a-InZnO (In:Zn = 1:3), O atom (bonded to 1 In and 3 Zn; 3.65 Å from the defect) at an O vacancy (charge +2; the missing O was bonded to 1 In and 3 Zn; nearest metals Zn at 2.1 Å, Zn at 2.1 Å, In at 2.5 Å, Zn at 2.8 Å and In at 3.3 Å) / HSE06 on r2SCAN geometries (remark: such values missed their lab check; a learned potential made the glass) / ¹⁷O C_Q: -2.77 MHz
clean diamond(100)-(2×1) surface with symmetric dimers, etch step NF3(g) → F (on 1 C) + NF2 (near the surface, with no covalent bond to it) (NF3 breaking its N-F bond), 1.01 nm² cell / HSE06-D3(BJ)//r2SCAN+rVV10 (remark: not checked against measurements; r2SCAN+rVV10's magnetism here may be an artefact) / E_ads of the reactant (negative if bound): -0.10 eV
alpha-quartz SiO2 (P3_221, trigonal), Ge-vacancy pair (Ge_Si–v_O), net spin 0 μB at charge +2 and 1 μB at charge +1 / HISS (remark: one charge is never the lowest (negative U); an unsure charge correction; such values missed their lab check) / reorganisation energy λ for q = +2, starting at the q = +1 equilibrium geometry: 2.29 eV / reorganisation energy λ for q = +1, starting at the q = +2 equilibrium geometry: 3.41 eV
reaction SiH2Cl2* → SiHCl2* + H* on Ru/Si-terminated CsCl-type RuSi(110) with 16.5 Ru per nm² preadsorbed, 0.97 nm² cell / harmonic transition-state theory on rev-vdW-DF2 (remark: this method missed its lab check on clean surfaces' barriers; the surface itself rearranges; the program warned about an electronic state; no saddle was found on the path; further bonds break past the saddle) / log10 of the reactive sticking coefficient at 300 °C: 0.0
amorphous In-Ga-Zn oxide (In:Ga:Zn = 1:3:6), Zn atom (neighbours O at 1.86, 1.95, 1.96 and 2.25 Å; nearest metal Ga at 2.75 Å), defect-free, quenched sample 8 / DFT (r2SCAN) (remark: not checked against measurements; a learned potential made the glass) / Zn 1s BE shift (initial state only) vs. mean Zn BE of the defect-free film: -0.22 eV
surface-hydroxylated m-ZrO2(-111) (4.5 OH_br/nm²), intact adsorbed Hf(NMe2)4, coverage 0.75 per nm² / r2SCAN on r2SCAN+rVV10 geometries (remark: a bond of the surface opens) / change in vacuum level on adsorption (after minus before): -0.28 eV
diamond cubic Si, Te-Te pair (Te_Si–Te_Si), in its lowest form at each charge / DD-r2SCAN / relaxation volume in charge state +2 with the Fermi level at the valence band maximum: 26.6 Å3 / relaxation volume for q = +2, EF at the CBM: 21.2 Å3 / strain derivative of the defect formation energy, dE_f/dε, for biaxial tension in the (001) plane, q = +2, EF at the VBM: -208 meV/% / minimum ∂E_form/∂ε over orientations, uniaxial tension along [110] with lateral relaxation, charge state +2, Fermi level at Ev: -123 meV/% / max ∂E_form/∂ε for [110] uniaxial stress, tension positive, maximum taken over orientations, charge state q = +2, εF = VBM: -72 meV/%
Zn2SnO4 (P4122) with 3.12% of the Zn atoms replaced by Ge (7.7×10²⁰ cm⁻³), periodic array of neutral dopants, site beside 6 O, at the undoped r2SCAN lattice, site symmetry 2, no spin-orbit coupling / LAK on r2SCAN geometries (remark: not checked against measurements; another form is close in energy, and other methods may prefer it) / relative band velocity at EF (doped/undoped, with the dopant-array band-folding correction): 1.01 / fraction of spectral weight remaining in the unfolded band at the Fermi surface (FS): 94 % / proportion of the band's wavefunction weight on Ge sites at E = EF: 2.2 % / host band weight on the substitution site before doping (at the Fermi surface): 0.6 %
amorphous In-Ga-Zn oxide (In:Ga:Zn = 4:1:1), In atom (bonded to 5 O; 2.83 Å from the defect) at interstitial H (charge -1; as a hydroxyl; nearest metals In at 2.6 Å, In at 2.7 Å, In at 2.8 Å, Zn at 3.2 Å and In at 3.2 Å) / DFT (r2SCAN) (remark: not checked against measurements; a learned potential made the glass; it may ionize in a larger cell; metals trap two of the electrons, and in HSE06 such forms are almost never as stable as charge +1; without the cell's charged background, about 0.2 eV higher per unit of positive charge; with the core hole its sign may differ) / In 1s BE shift (initial state only) vs. mean In BE of the defect-free film: 0.34 eV / initial-state In 1s core-level shift (CLS) from the same atom's binding energy in the pristine structure: -0.06 eV
clean β-Ga2O3(010) surface, surface O atom (bonded to 3 Ga; level with the adsorbate-free surface's top heavy atom) beside reacted HCl (split into Cl (on Ga) and H (on O)), coverage 0.73 per nm² / r2SCAN ΔSCF on r2SCAN+rVV10 geometries (remark: its lab check passed, but had no case like this; the surface is metastable, as it has a lower form; other products may be lower) / O 1s core ionization energy (relative to the vacuum level of the surface with no adsorbate, calibrated using one experimental peak): 536.54 eV / ΔBE(O 1s) vs. the substrate peak: 0.20 eV / O 1s BE shift from the substrate line (initial-state part only): 0.26 eV / final-state (screening) contribution to the O 1s binding energy shift from the substrate line: -0.06 eV
a-InGaO (In:Ga = 1:5), O atom (bonded to 1 In and 2 Ga; 2.55 Å from the defect) at an O vacancy (charge +2; the missing O was bonded to 3 Ga; nearest metals Ga at 1.9 Å, Ga at 2.2 Å, Ga at 2.8 Å, Ga at 3.0 Å and Ga at 3.3 Å) / DFT (r2SCAN) (remark: not checked against measurements; a learned potential made the glass; includes a lasting rearrangement of the glass; without the cell's charged background, about 0.2 eV higher per unit of positive charge; with the core hole its sign may differ) / O 1s BE shift (initial state only) vs. mean O BE of the defect-free film: -0.76 eV / initial-state O 1s core-level shift (CLS) from the same atom's binding energy in the pristine structure: -0.34 eV
GaAlSb2 (P-4m2), Zn on Ga's site, an ordered alloy / HSE06 + a hydrogenic model with r2SCAN's band mass (remark: spin-orbit coupling matters here, and is left out; not checked against measurements) / transition level ε(0/−) measured from the VBM: 0.02 eV / transition level ε(0/−) measured down from the CBM: 1.07 eV